Simulation summary

compound & symmetry & system & method & result \\
\hline
K2InSb2 & Pnma & temperature: 300, mass of: In, mass: 69.7 & Boltzmann equation in r2SCAN+rVV10, with In's mass set to 69.7 & wave-like tunneling fraction of the lattice thermal conductivity at 300 K from the Boltzmann transport equation in r2SCAN with the mass of one element altered 31 %; relative weight of four-phonon processes in the scattering of heat-conducting phonons at 300 K after changing the mass of one atomic species (r2SCAN Boltzmann transport) 13 %; phonon mean free path at 50% cumulative lattice thermal conductivity at 300 K (BTE, r2SCAN, one element's mass changed) 13.6 nm; lattice thermal conductivity along the a axis at 300 K from the Boltzmann transport equation in r2SCAN with the atomic mass of one element changed 0.36 W/(m K); r2SCAN lattice thermal conductivity κ_lat in the b direction at 300 K from the Boltzmann transport equation with one element's mass altered 0.33 W/(m K); κL along c at 300 K (r2SCAN BTE, mass of one atomic species changed) 0.31 W/(m K) \\
BeRh2O4 & Fd-3m & temperature: 300, grain: 20, mass of: Be, mass: 24.3 & Boltzmann equation in r2SCAN, with Be's mass set to 24.3 & wave-like tunneling fraction of the lattice thermal conductivity at 300 K from the Boltzmann transport equation in r2SCAN with the mass of one element altered 2 %; relative weight of four-phonon processes in the scattering of heat-conducting phonons at 300 K after changing the mass of one atomic species (r2SCAN Boltzmann transport) 3 %; phonon mean free path at 50% cumulative lattice thermal conductivity at 300 K (BTE, r2SCAN, one element's mass changed) 118.5 nm; mean LTC at 300 K and 20 nm grain size from BTE calculations with the r2SCAN meta-GGA after changing one element's atomic mass 7.87 W/(m K) \\
orthorhombic magnesium germanium nitride & - & temperature: 300, mass of: Ge, mass: 28.1 & Boltzmann equation in r2SCAN+rVV10, with Ge's mass set to 28.1 & wave-like tunneling fraction of the lattice thermal conductivity at 300 K from the Boltzmann transport equation in r2SCAN with the mass of one element altered 0.0 %; relative weight of four-phonon processes in the scattering of heat-conducting phonons at 300 K after changing the mass of one atomic species (r2SCAN Boltzmann transport) 2 %; phonon mean free path at 50% cumulative lattice thermal conductivity at 300 K (BTE, r2SCAN, one element's mass changed) 226.2 nm \\
marcasite-type OsP2 & Pnnm & temperature: 300, mass of: P, mass: 4.0 & Boltzmann equation in r2SCAN, with P's mass set to 4 & wave-like tunneling fraction of the lattice thermal conductivity at 300 K from the Boltzmann transport equation in r2SCAN with the mass of one element altered 0.0 %; relative weight of four-phonon processes in the scattering of heat-conducting phonons at 300 K after changing the mass of one atomic species (r2SCAN Boltzmann transport) 2 %; phonon mean free path at 50% cumulative lattice thermal conductivity at 300 K (BTE, r2SCAN, one element's mass changed) 486.5 nm \\
BaCu7Tl3P16 & P-43n & temperature: 300, mass of: Tl, mass: 70.0 & Boltzmann equation in r2SCAN, with Tl's mass set to 70 & wave-like tunneling fraction of the lattice thermal conductivity at 300 K from the Boltzmann transport equation in r2SCAN with the mass of one element altered 8 %; relative weight of four-phonon processes in the scattering of heat-conducting phonons at 300 K after changing the mass of one atomic species (r2SCAN Boltzmann transport) 14 %; phonon mean free path at 50% cumulative lattice thermal conductivity at 300 K (BTE, r2SCAN, one element's mass changed) 68.9 nm \\
CaTh(PO4)2 & Pc & temperature: 300, mass of: Ca, mass: 173.0 & Boltzmann equation in r2SCAN, with Ca's mass set to 173 & wave-like tunneling fraction of the lattice thermal conductivity at 300 K from the Boltzmann transport equation in r2SCAN with the mass of one element altered 15 %; relative weight of four-phonon processes in the scattering of heat-conducting phonons at 300 K after changing the mass of one atomic species (r2SCAN Boltzmann transport) 8 %; phonon mean free path at 50% cumulative lattice thermal conductivity at 300 K (BTE, r2SCAN, one element's mass changed) 22.4 nm \\
Tl2Ge2Se5 & C2/c & temperature: 300, mass of: Tl, mass: 132.9 & Boltzmann equation in r2SCAN+rVV10, with Tl's mass set to 132.9 & wave-like tunneling fraction of the lattice thermal conductivity at 300 K from the Boltzmann transport equation in r2SCAN with the mass of one element altered 38 %; relative weight of four-phonon processes in the scattering of heat-conducting phonons at 300 K after changing the mass of one atomic species (r2SCAN Boltzmann transport) 17 %; phonon mean free path at 50% cumulative lattice thermal conductivity at 300 K (BTE, r2SCAN, one element's mass changed) 17.1 nm \\
SrRh2O4 & Pmmn & temperature: 300, grain: 20, mass of: Sr, mass: 40.1 & Boltzmann equation in r2SCAN, with Sr's mass set to 40.1 & wave-like tunneling fraction of the lattice thermal conductivity at 300 K from the Boltzmann transport equation in r2SCAN with the mass of one element altered 1 %; relative weight of four-phonon processes in the scattering of heat-conducting phonons at 300 K after changing the mass of one atomic species (r2SCAN Boltzmann transport) 4 %; phonon mean free path at 50% cumulative lattice thermal conductivity at 300 K (BTE, r2SCAN, one element's mass changed) 54.6 nm; mean LTC at 300 K and 20 nm grain size from BTE calculations with the r2SCAN meta-GGA after changing one element's atomic mass 8.01 W/(m K) \\
FrUTaO6 & Pnma & temperature: 300, mass of: Fr, mass: 133.0 & Boltzmann equation in r2SCAN, with Fr's mass set to 133 & wave-like tunneling fraction of the lattice thermal conductivity at 300 K from the Boltzmann transport equation in r2SCAN with the mass of one element altered 28 %; relative weight of four-phonon processes in the scattering of heat-conducting phonons at 300 K after changing the mass of one atomic species (r2SCAN Boltzmann transport) 13 %; phonon mean free path at 50% cumulative lattice thermal conductivity at 300 K (BTE, r2SCAN, one element's mass changed) 6.0 nm \\
Sm2OTeF2 & P63/m & temperature: 300, mass of: Te, mass: 79.0 & Boltzmann equation in r2SCAN, with Te's mass set to 79 & wave-like tunneling fraction of the lattice thermal conductivity at 300 K from the Boltzmann transport equation in r2SCAN with the mass of one element altered 16 %; relative weight of four-phonon processes in the scattering of heat-conducting phonons at 300 K after changing the mass of one atomic species (r2SCAN Boltzmann transport) 6 %; phonon mean free path at 50% cumulative lattice thermal conductivity at 300 K (BTE, r2SCAN, one element's mass changed) 17.4 nm \\
KBeB3N4 & P-6m2 & temperature: 300, mass of: K, mass: 133.0 & Boltzmann equation in r2SCAN, with K's mass set to 133 & wave-like tunneling fraction of the lattice thermal conductivity at 300 K from the Boltzmann transport equation in r2SCAN with the mass of one element altered 1 %; relative weight of four-phonon processes in the scattering of heat-conducting phonons at 300 K after changing the mass of one atomic species (r2SCAN Boltzmann transport) 16 %; phonon mean free path at 50% cumulative lattice thermal conductivity at 300 K (BTE, r2SCAN, one element's mass changed) 23.8 nm \\